## isolated system of one neutral silicon atom and one neutral thallium atom, lowest-energy state found, with respect to the isolated atoms
scalar-relativistic Hartree-Fock results
remark: not checked against measurements
pair interaction energy at an interatomic distance of 0.6 Å: 935.0 eV
pair interaction energy at an interatomic distance of 0.7 Å: 565.1 eV
pair interaction energy at an interatomic distance of 0.8 Å: 352.6 eV
pair interaction energy at an interatomic distance of 0.9 Å: 220.9 eV

## isolated system of one neutral oxygen atom and one neutral strontium atom, lowest-energy state found, with respect to the isolated atoms
scalar-relativistic CCSD(T) results
remark: not checked against measurements
pair interaction energy at an interatomic distance of 1 Å: 42.82 eV
pair interaction energy at an interatomic distance of 1.1 Å: 24.53 eV
pair interaction energy at an interatomic distance of 1.2 Å: 13.66 eV
pair interaction energy at an interatomic distance of 1.3 Å: 6.949 eV
pair interaction energy at an interatomic distance of 1.4 Å: 2.622 eV
pair interaction energy at an interatomic distance of 1.5 Å: -0.218 eV

## isolated system of one neutral helium atom and one neutral gallium atom, lowest-energy state found, with respect to the isolated atoms
scalar-relativistic MP2 results
remark: not checked against measurements
pair interaction energy at an interatomic distance of 0.3 Å: 523.5 eV
pair interaction energy at an interatomic distance of 0.35 Å: 356.9 eV
pair interaction energy at an interatomic distance of 0.4 Å: 254.3 eV
pair interaction energy at an interatomic distance of 0.45 Å: 187.9 eV
pair interaction energy at an interatomic distance of 0.5 Å: 142.7 eV
pair interaction energy at an interatomic distance of 0.6 Å: 85.72 eV

## an isolated pair of neutral Ne and Cr atoms, lowest electronic state found, relative to the separate atoms
scalar-relativistic ωB97M-V results
remark: not checked against measurements
pair interaction energy at an interatomic distance of 0.4 Å: 1014.2 eV
pair interaction energy at an interatomic distance of 0.45 Å: 713.4 eV
pair interaction energy at an interatomic distance of 0.5 Å: 510.3 eV
pair interaction energy at an interatomic distance of 0.6 Å: 277.9 eV
pair interaction energy at an interatomic distance of 0.7 Å: 165.0 eV
pair interaction energy at an interatomic distance of 0.8 Å: 105.8 eV

## an isolated pair of neutral Cr atoms, lowest electronic state found, relative to the separate atoms
scalar-relativistic PBE0 results
remark: not checked against measurements
pair interaction energy at an interatomic distance of 0.5 Å: 1048.1 eV
pair interaction energy at an interatomic distance of 0.6 Å: 526.7 eV
pair interaction energy at an interatomic distance of 0.7 Å: 274.9 eV
pair interaction energy at an interatomic distance of 0.8 Å: 150.1 eV
pair interaction energy at an interatomic distance of 0.9 Å: 84.69 eV
pair interaction energy at an interatomic distance of 1 Å: 47.77 eV

## isolated system of one neutral carbon atom and one neutral magnesium atom, lowest-energy state found, with respect to the isolated atoms
scalar-relativistic Hartree-Fock results
remark: not checked against measurements
pair interaction energy at an interatomic distance of 0.7 Å: 78.24 eV
pair interaction energy at an interatomic distance of 0.8 Å: 51.37 eV
pair interaction energy at an interatomic distance of 0.9 Å: 35.55 eV
pair interaction energy at an interatomic distance of 1 Å: 25.33 eV
pair interaction energy at an interatomic distance of 1.1 Å: 18.12 eV
pair interaction energy at an interatomic distance of 1.2 Å: 12.82 eV

## isolated system of one neutral copper atom and one neutral cadmium atom, lowest-energy state found, with respect to the isolated atoms
scalar-relativistic PBE0 results
remark: not checked against measurements
pair interaction energy at an interatomic distance of 0.7 Å: 631.0 eV
pair interaction energy at an interatomic distance of 0.8 Å: 384.1 eV
pair interaction energy at an interatomic distance of 0.9 Å: 241.9 eV
pair interaction energy at an interatomic distance of 1 Å: 154.9 eV
pair interaction energy at an interatomic distance of 1.1 Å: 99.91 eV
pair interaction energy at an interatomic distance of 1.2 Å: 63.90 eV

## isolated Os⁰–Os⁰ atom pair, lowest-energy state found, with respect to the isolated atoms
scalar-relativistic PBE0 results
remark: not checked against measurements; lacks spin-orbit coupling, which matters here
pair interaction energy at an interatomic distance of 1.1 Å: 174.3 eV
pair interaction energy at an interatomic distance of 1.2 Å: 104.0 eV
pair interaction energy at an interatomic distance of 1.3 Å: 60.80 eV
pair interaction energy at an interatomic distance of 1.4 Å: 34.14 eV
pair interaction energy at an interatomic distance of 1.5 Å: 17.92 eV
pair interaction energy at an interatomic distance of 1.6 Å: 8.175 eV

## isolated system of one neutral calcium atom and one neutral arsenic atom, lowest-energy state found, with respect to the isolated atoms
scalar-relativistic LDA results
remark: not checked against measurements
pair interaction energy at an interatomic distance of 1.8 Å: 2.413 eV
pair interaction energy at an interatomic distance of 2 Å: -0.253 eV
pair interaction energy at an interatomic distance of 2.2 Å: -1.335 eV
pair interaction energy at an interatomic distance of 2.4 Å: -2.022 eV

## isolated system of one neutral aluminum atom and one neutral hafnium atom, lowest-energy state found, with respect to the isolated atoms
scalar-relativistic LDA results
remark: not checked against measurements; lacks spin-orbit coupling, which matters here
pair interaction energy at an interatomic distance of 0.9 Å: 170.6 eV
pair interaction energy at an interatomic distance of 1 Å: 111.3 eV
pair interaction energy at an interatomic distance of 1.1 Å: 72.52 eV
pair interaction energy at an interatomic distance of 1.2 Å: 46.94 eV
pair interaction energy at an interatomic distance of 1.3 Å: 30.29 eV
pair interaction energy at an interatomic distance of 1.4 Å: 19.55 eV

## an isolated pair of neutral Mn and Rb atoms, lowest electronic state found, relative to the separate atoms
scalar-relativistic ωB97M-V results
remark: not checked against measurements
pair interaction energy at an interatomic distance of 0.25 Å: 9586.8 eV
pair interaction energy at an interatomic distance of 0.3 Å: 6336.2 eV
pair interaction energy at an interatomic distance of 0.35 Å: 4269.4 eV
pair interaction energy at an interatomic distance of 0.4 Å: 2922.7 eV
pair interaction energy at an interatomic distance of 0.45 Å: 2079.9 eV
pair interaction energy at an interatomic distance of 0.5 Å: 1529.7 eV

## isolated system of one neutral helium atom and one neutral neon atom, lowest-energy state found, with respect to the isolated atoms
scalar-relativistic LDA results
remark: the same calculation in r2SCAN missed its lab check on noble gases' repulsion below 80 eV
pair interaction energy at an interatomic distance of 1.2 Å: 4.062 eV
pair interaction energy at an interatomic distance of 1.3 Å: 2.590 eV
pair interaction energy at an interatomic distance of 1.4 Å: 1.629 eV
pair interaction energy at an interatomic distance of 1.5 Å: 1.009 eV
pair interaction energy at an interatomic distance of 1.6 Å: 0.612 eV
pair interaction energy at an interatomic distance of 1.8 Å: 0.204 eV

## isolated system of one neutral carbon atom and one neutral yttrium atom, lowest-energy state found, with respect to the isolated atoms
scalar-relativistic r2SCAN results
remark: not checked against measurements
pair interaction energy at an interatomic distance of 0.9 Å: 64.41 eV
pair interaction energy at an interatomic distance of 1 Å: 37.48 eV
pair interaction energy at an interatomic distance of 1.1 Å: 21.15 eV
pair interaction energy at an interatomic distance of 1.2 Å: 11.25 eV
pair interaction energy at an interatomic distance of 1.3 Å: 5.242 eV
pair interaction energy at an interatomic distance of 1.4 Å: 1.510 eV

## an isolated pair of neutral Ne and Se atoms, lowest electronic state found, relative to the separate atoms
scalar-relativistic LDA results
remark: not checked against measurements
pair interaction energy at an interatomic distance of 1 Å: 50.09 eV
pair interaction energy at an interatomic distance of 1.1 Å: 30.65 eV
pair interaction energy at an interatomic distance of 1.2 Å: 19.11 eV
pair interaction energy at an interatomic distance of 1.3 Å: 12.14 eV
pair interaction energy at an interatomic distance of 1.4 Å: 7.852 eV
pair interaction energy at an interatomic distance of 1.5 Å: 5.185 eV

## isolated system of one neutral zirconium atom and one neutral technetium atom, lowest-energy state found, with respect to the isolated atoms
scalar-relativistic CCSD(T) results
remark: not checked against measurements; less sure, as one determinant describes the pair poorly
pair interaction energy at an interatomic distance of 0.45 Å: 3503.5 eV
pair interaction energy at an interatomic distance of 0.5 Å: 2513.6 eV
pair interaction energy at an interatomic distance of 1.5 Å: 7.858 eV
pair interaction energy at an interatomic distance of 1.6 Å: 1.775 eV
pair interaction energy at an interatomic distance of 1.8 Å: -3.181 eV
pair interaction energy at an interatomic distance of 2 Å: -3.775 eV

## isolated system of one neutral antimony atom and one neutral hafnium atom, lowest-energy state found, with respect to the isolated atoms
scalar-relativistic ωB97M-V results
remark: not checked against measurements; lacks spin-orbit coupling, which matters here
pair interaction energy at an interatomic distance of 1.8 Å: 9.232 eV
pair interaction energy at an interatomic distance of 2 Å: 2.085 eV
pair interaction energy at an interatomic distance of 2.2 Å: -1.074 eV
pair interaction energy at an interatomic distance of 2.4 Å: -2.114 eV

## isolated system of one neutral gallium atom and one neutral niobium atom, lowest-energy state found, with respect to the isolated atoms
scalar-relativistic ωB97M-V results
remark: not checked against measurements
pair interaction energy at an interatomic distance of 0.7 Å: 595.4 eV
pair interaction energy at an interatomic distance of 0.8 Å: 352.7 eV
pair interaction energy at an interatomic distance of 0.9 Å: 220.0 eV
pair interaction energy at an interatomic distance of 1 Å: 141.1 eV
pair interaction energy at an interatomic distance of 1.1 Å: 91.39 eV
pair interaction energy at an interatomic distance of 1.2 Å: 59.40 eV

## isolated system of one neutral chromium atom and one neutral bismuth atom, lowest-energy state found, with respect to the isolated atoms
scalar-relativistic CCSD(T) results
remark: not checked against measurements; lacks spin-orbit coupling, which matters here
pair interaction energy at an interatomic distance of 2 Å: 1.708 eV
pair interaction energy at an interatomic distance of 2.2 Å: -0.364 eV
pair interaction energy at an interatomic distance of 2.4 Å: -1.148 eV

## isolated system of one neutral boron atom and one neutral bismuth atom, lowest-energy state found, with respect to the isolated atoms
scalar-relativistic MP2 results
remark: not checked against measurements; lacks spin-orbit coupling, which matters here
pair interaction energy at an interatomic distance of 0.8 Å: 146.4 eV
pair interaction energy at an interatomic distance of 0.9 Å: 91.51 eV
pair interaction energy at an interatomic distance of 1 Å: 58.22 eV
pair interaction energy at an interatomic distance of 1.1 Å: 37.20 eV
pair interaction energy at an interatomic distance of 1.2 Å: 23.47 eV
pair interaction energy at an interatomic distance of 1.3 Å: 14.32 eV

## isolated system of one neutral sulfur atom and one neutral thallium atom, lowest-energy state found, with respect to the isolated atoms
scalar-relativistic LDA results
remark: not checked against measurements; lacks spin-orbit coupling, which matters here
pair interaction energy at an interatomic distance of 1.6 Å: 7.217 eV
pair interaction energy at an interatomic distance of 1.8 Å: 0.091 eV
pair interaction energy at an interatomic distance of 2 Å: -2.780 eV
pair interaction energy at an interatomic distance of 2.2 Å: -3.693 eV

## isolated system of one neutral iodine atom and one neutral cesium atom, lowest-energy state found, with respect to the isolated atoms
scalar-relativistic PBE0 results
remark: not checked against measurements
pair interaction energy at an interatomic distance of 0.35 Å: 10336.4 eV
pair interaction energy at an interatomic distance of 0.4 Å: 7212.3 eV
pair interaction energy at an interatomic distance of 0.45 Å: 5171.3 eV
pair interaction energy at an interatomic distance of 0.5 Å: 3799.9 eV
pair interaction energy at an interatomic distance of 0.6 Å: 2102.5 eV
pair interaction energy at an interatomic distance of 0.7 Å: 1272.0 eV

## isolated system of one neutral arsenic atom and one neutral thallium atom, lowest-energy state found, with respect to the isolated atoms
scalar-relativistic CCSD(T) results
remark: not checked against measurements
pair interaction energy at an interatomic distance of 0.9 Å: 363.5 eV
pair interaction energy at an interatomic distance of 1 Å: 224.3 eV

## isolated system of one neutral nitrogen atom and one neutral rhenium atom, lowest-energy state found, with respect to the isolated atoms
scalar-relativistic PBE0 results
remark: not checked against measurements; lacks spin-orbit coupling, which matters here
pair interaction energy at an interatomic distance of 1.4 Å: -2.719 eV
pair interaction energy at an interatomic distance of 1.5 Å: -4.597 eV

## isolated system of one neutral oxygen atom and one neutral iridium atom, lowest-energy state found, with respect to the isolated atoms
scalar-relativistic MP2 results
remark: not checked against measurements
pair interaction energy at an interatomic distance of 0.2 Å: 9600.1 eV
pair interaction energy at an interatomic distance of 0.25 Å: 5913.6 eV
pair interaction energy at an interatomic distance of 0.3 Å: 3832.9 eV
pair interaction energy at an interatomic distance of 0.35 Å: 2554.3 eV
pair interaction energy at an interatomic distance of 0.4 Å: 1764.1 eV
pair interaction energy at an interatomic distance of 0.45 Å: 1257.3 eV

## isolated system of one neutral indium atom and one neutral lead atom, lowest-energy state found, with respect to the isolated atoms
scalar-relativistic Hartree-Fock results
remark: not checked against measurements
pair interaction energy at an interatomic distance of 0.4 Å: 8762.9 eV
pair interaction energy at an interatomic distance of 0.45 Å: 6144.0 eV
pair interaction energy at an interatomic distance of 0.5 Å: 4463.0 eV
pair interaction energy at an interatomic distance of 0.6 Å: 2524.8 eV
pair interaction energy at an interatomic distance of 0.7 Å: 1471.8 eV
pair interaction energy at an interatomic distance of 0.8 Å: 883.7 eV

## isolated system of one neutral oxygen atom and one neutral barium atom, lowest-energy state found, with respect to the isolated atoms
scalar-relativistic r2SCAN results
remark: not checked against measurements
pair interaction energy at an interatomic distance of 0.2 Å: 8062.4 eV
pair interaction energy at an interatomic distance of 0.25 Å: 4960.7 eV
pair interaction energy at an interatomic distance of 0.3 Å: 3277.2 eV
pair interaction energy at an interatomic distance of 0.35 Å: 2283.2 eV
pair interaction energy at an interatomic distance of 0.4 Å: 1632.5 eV
pair interaction energy at an interatomic distance of 0.45 Å: 1181.1 eV

## isolated system of one neutral cobalt atom and one neutral technetium atom, lowest-energy state found, with respect to the isolated atoms
scalar-relativistic MP2 results
remark: not checked against measurements; less sure, as one determinant describes the pair poorly; far from CCSD(T), as second order isn't enough
pair interaction energy at an interatomic distance of 1.2 Å: 31.27 eV
pair interaction energy at an interatomic distance of 1.5 Å: 1.383 eV
pair interaction energy at an interatomic distance of 1.8 Å: -5.986 eV

## isolated system of one neutral helium atom and one neutral manganese atom, lowest-energy state found, with respect to the isolated atoms
scalar-relativistic Hartree-Fock results
remark: not checked against measurements
pair interaction energy at an interatomic distance of 0.6 Å: 77.27 eV
pair interaction energy at an interatomic distance of 0.7 Å: 49.64 eV
pair interaction energy at an interatomic distance of 0.8 Å: 32.98 eV
pair interaction energy at an interatomic distance of 0.9 Å: 22.35 eV
pair interaction energy at an interatomic distance of 1 Å: 15.20 eV
pair interaction energy at an interatomic distance of 1.1 Å: 10.27 eV

## an isolated pair of neutral C and Hf atoms, lowest electronic state found, relative to the separate atoms
scalar-relativistic CCSD(T) results
remark: not checked against measurements; lacks spin-orbit coupling, which matters here
pair interaction energy at an interatomic distance of 0.8 Å: 120.3 eV
pair interaction energy at an interatomic distance of 0.9 Å: 69.23 eV
pair interaction energy at an interatomic distance of 1 Å: 39.61 eV
pair interaction energy at an interatomic distance of 1.2 Å: 11.45 eV
pair interaction energy at an interatomic distance of 1.3 Å: 4.944 eV
pair interaction energy at an interatomic distance of 1.4 Å: 0.812 eV

## isolated system of one neutral copper atom and one neutral rhenium atom, lowest-energy state found, with respect to the isolated atoms
scalar-relativistic MP2 results
remark: not checked against measurements
pair interaction energy at an interatomic distance of 0.35 Å: 7673.0 eV
pair interaction energy at an interatomic distance of 0.9 Å: 250.8 eV

## isolated system of one neutral phosphorus atom and one neutral iridium atom, lowest-energy state found, with respect to the isolated atoms
scalar-relativistic PBE0 results
remark: not checked against measurements
pair interaction energy at an interatomic distance of 0.6 Å: 894.9 eV
pair interaction energy at an interatomic distance of 0.7 Å: 528.3 eV
pair interaction energy at an interatomic distance of 0.8 Å: 321.9 eV

## isolated system of one neutral carbon atom and one neutral tin atom, lowest-energy state found, with respect to the isolated atoms
scalar-relativistic ωB97M-V results
remark: not checked against measurements
pair interaction energy at an interatomic distance of 1 Å: 49.11 eV
pair interaction energy at an interatomic distance of 1.1 Å: 30.71 eV
pair interaction energy at an interatomic distance of 1.2 Å: 18.69 eV
pair interaction energy at an interatomic distance of 1.3 Å: 10.72 eV
pair interaction energy at an interatomic distance of 1.4 Å: 5.500 eV
pair interaction energy at an interatomic distance of 1.5 Å: 2.164 eV